DFT results

Task: estimate the HSE06 result for GaNiCo2 [F-43m].
Answer: formation energy per atom -0.32 eV/atom

Q: What does PET-OMat-S (machine-learned potential) give for In3PSb2 [Pmm2]?
A: The formation energy per atom is -0.12 eV/atom.

Task: estimate the LDA result for SiSeSF5 [Cm] (remark: doubtful: it includes the strain energy of another functional's geometry).
Answer: formation energy per atom -2.29 eV/atom

Q: What does vdW-DF-cx give for Nb2Co3O8 [P-1] (remark: doubtful: it includes the strain energy of another functional's geometry)?
A: The formation energy per atom is -1.99 eV/atom.

Q: What does PET-MAD-S 1.6 (machine-learned potential) give for AgBa2LiAs2 [P-6m2]?
A: The formation energy per atom is -1.08 eV/atom.

Task: estimate the optB88-vdW result for WNb3S8 [C2/m] (remark: doubtful: it includes the strain energy of another functional's geometry).
Answer: formation energy per atom -1.06 eV/atom

Task: estimate the HSE06 result for K2AlGaTe4 [I-42m].
Answer: formation energy per atom -0.87 eV/atom

Q: What does HSE06 give for Ga3NiLa [I4mm]?
A: The formation energy per atom is -0.69 eV/atom.